Crystal  Space group  Functional  Mean atomic volume [A^3/atom]
ReTe2  P-1  r2SCAN+rVV10  26.0